First-principles data

## beta-Ga2O3 (space group C2/m), interstitial Ga, charge +3, on the Ga site with 6 O at 1.94 to 2.08 Å, atom: Ga with 4 O at 1.81 to 1.89 Å and 1 Ga at 2.58 Å, part of the defect
DFT (r2SCAN) results
net Bader charge on Ga in the ground state: 1.83 e

## bare amorphous InGaZnO4, surface Ga atom (bonded to 3 O, and to Cl of the adsorbate; 1.2 Å below the adsorbate-free surface's top heavy atom) beside intact adsorbed TaCl5, coverage 0.86 per nm²
r2SCAN on r2SCAN+rVV10 geometries results
remark: one small patch, and a learned potential made the glass; partly dissociated, with a bond stretched by over 18%; a bond of the surface opens
Ga Bader charge (ground state): 1.85 e
Bader atomic charge q(Ga) in the core-hole final state, hole charge counted: 2.21 e

## wurtzite gallium nitride (space group P63mc), interstitial hydrogen, net charge -1 e
DFT (r2SCAN) results
⟨q_Bader⟩ over 3 Ga atoms at 1.8 Å from the defect centre: 1.63 e
⟨q_Bader⟩ over 3 N atoms at 2.3 Å from the defect centre: -1.60 e
⟨q_Bader⟩ over 3 N atoms at 2.4 Å from the defect centre: -1.61 e
⟨q_Bader⟩ over 3 Ga atoms at 2.7 Å from the defect centre: 1.61 e
⟨q_Bader⟩ over 3 Ga atoms at 3.8 Å from the defect centre: 1.61 e